{"compound": "LuUF6", "space_group": "Fm-3m, No. 225", "method": "r²SCAN+U", "saturation magnetisation μ_0M_s [T]": 0.20}
{"compound": "Bi3NiMn2O9", "space_group": "C2/c, No. 15", "method": "r²SCAN+U", "saturation magnetisation μ_0M_s [T]": 0.60, "DOS spin polarization at E_F [%]": 100}
{"compound": "YNiRhIn", "space_group": "F-43m", "method": "DFT (r2SCAN)", "saturation magnetisation μ_0M_s [T]": 0.094, "DOS spin polarization at E_F [%]": -31}
{"compound": "RbTlNpBr6", "space_group": "P-31c, No. 163", "method": "r²SCAN+rVV10", "saturation magnetisation μ_0M_s [T]": 0.099}
{"compound": "C10H14CrN2NaO8", "space_group": "C2/c, No. 15", "method": "r²SCAN+rVV10", "saturation magnetisation μ_0M_s [T]": 0.11}
{"compound": "Ag5CoF8", "space_group": "I-4, No. 82", "method": "r²SCAN+U", "saturation magnetisation μ_0M_s [T]": 0.26}
{"compound": "MgZr4Co2In4", "space_group": "P2/m, No. 10", "method": "DFT (r2SCAN)", "saturation magnetisation μ_0M_s [T]": 0.021, "DOS spin polarization at E_F [%]": 5}
{"compound": "Fe4NiGe2", "space_group": "R-3m, No. 166", "method": "DFT (r2SCAN)", "saturation magnetisation μ_0M_s [T]": 1.41, "DOS spin polarization at E_F [%]": 4}
{"compound": "Y5Sn3", "space_group": "I4/mcm", "method": "DFT (r2SCAN)", "saturation magnetisation μ_0M_s [T]": 0.18, "DOS spin polarization at E_F [%]": 37}
{"compound": "TiFeCo2", "space_group": "P4/mmm, No. 123", "method": "DFT (r2SCAN)", "saturation magnetisation μ_0M_s [T]": 1.31, "DOS spin polarization at E_F [%]": 32}
{"compound": "Ca5In3", "space_group": "I4/mcm, No. 140", "method": "DFT (r2SCAN)", "saturation magnetisation μ_0M_s [T]": 0.003, "DOS spin polarization at E_F [%]": -7}
{"compound": "BaYCo4O7", "space_group": "Cc, No. 9", "method": "r²SCAN+U", "saturation magnetisation μ_0M_s [T]": 0.066}